At the r2SCAN+rVV10 with HSE06 band edges level, 1L-MoS2/1L-PtO2 shows a barrier height for electrons going from PtO2 to MoS2 of 0.562 eV. According to r2SCAN+rVV10, R-3m Bi2Te2S(0001) on Pca21 HfO2(100) has a work per unit area to separate the interface into two free surfaces of 0.339 J m-2, a shortest film–substrate distance of 3.20 Å and an interfacial dipole of -0.450 eV. At the r2SCAN+rVV10 level, hexagonal Be (0001) on a D022 NbGa3 (001) substrate shows a work per unit area to separate the interface into two free surfaces of 2.91 J m-2, a shortest film–substrate distance of 2.31 Å and a ΔΦ (Be relative to NbGa3) of 0.986 eV. At the r2SCAN+rVV10 level, cubic InSb (110) on a skutterudite CoSb3 (110) substrate shows a shortest film–substrate distance of 2.49 Å. At the r2SCAN+rVV10 with HSE06 band edges level, Fd-3m Ag2MoO4(110) on Pm-3m SrTiO3(110) shows a barrier height for holes going from Ag2MoO4 to SrTiO3 of 0.176 eV and a barrier height for electrons going from SrTiO3 to Ag2MoO4 of 0.336 eV. According to r2SCAN+rVV10 with HSE06 band edges, a hexagonal MoC (11-20) contact on rhombohedral Al2O3 (01-12) (remark: this method failed a lab check: a barrier's change between two metals on one substrate) has an n-SBH of 3.94 eV and a p-SBH of 4.26 eV. According to r2SCAN+rVV10 with HSE06 band edges, the rhombohedral B (11-20)/cubic BaSnO3 (110) heterojunction has a barrier height for holes going from B to BaSnO3 of 3.18 eV and a barrier height for electrons going from BaSnO3 to B of 2.65 eV. At the r2SCAN+rVV10 level, cubic FeNi3 (110) on a β-Ta2N (10-10) substrate shows a work per unit area to separate the interface into two free surfaces of 4.20 J m-2, a shortest film–substrate distance of 1.90 Å and a ΔΦ (FeNi3 relative to Ta2N) of 0.185 eV. According to r2SCAN meta-GGA, InAs (100) contacted by Ga has an interface energy of 0.356 J m-2. According to r2SCAN+rVV10, pyrochlore Bi2Ir2O7 (111) on an orthorhombic Cu2SnTe3 (101) substrate has a work per unit area to separate the interface into two free surfaces of 1.33 J m-2, a shortest film–substrate distance of 1.97 Å and a ΔΦ (Bi2Ir2O7 relative to Cu2SnTe3) of -0.534 eV. At the HSE06+SOC level, the GaSb/In0.125Al0.875Sb heterojunction (substrate: In0.1875Al0.8125Sb(001)) shows a barrier height for electrons going from GaSb to In0.125Al0.875Sb of 0.682 eV, a barrier height for holes going from GaSb to In0.125Al0.875Sb of 0.460 eV, a calculated bandgap of GaSb of 0.305 eV and a calculated bandgap of In0.125Al0.875Sb of 1.45 eV. At the r2SCAN+rVV10 level, P213 FeSi(110) on F-43m BP(110) shows a work per unit area to separate the interface into two free surfaces of 3.04 J m-2, a shortest film–substrate distance of 1.99 Å and an interfacial dipole of 0.0166 eV. According to r2SCAN+rVV10, GaS on PtO2 has an adhesion energy of 15.0 meV/Å^2, an interlayer distance of 3.06 Å and an interfacial dipole of -0.103 eV. According to r2SCAN+rVV10 with HSE06 band edges, R-3m NaLuS2(10-11) on R-3m NaHF2(01-12), fit 2 has a barrier height for holes going from NaLuS2 to NaHF2 of 5.05 eV and a barrier height for electrons going from NaHF2 to NaLuS2 of -1.11 eV. According to r2SCAN+rVV10 with HSE06 band edges, the monoclinic Ta2O5 (100)/monoclinic ScAl3N4 (010) [wurtzite (11-20)] heterojunction has a barrier height for holes going from Ta2O5 to ScAl3N4 of -0.657 eV and a barrier height for electrons going from ScAl3N4 to Ta2O5 of -1.01 eV. According to r2SCAN+rVV10, cubic OsSi (100) on a cubic Si (111) substrate, lattice match 2 has a work per unit area to separate the interface into two free surfaces of 3.53 J m-2, a shortest film–substrate distance of 2.41 Å and an interfacial dipole of 0.221 eV.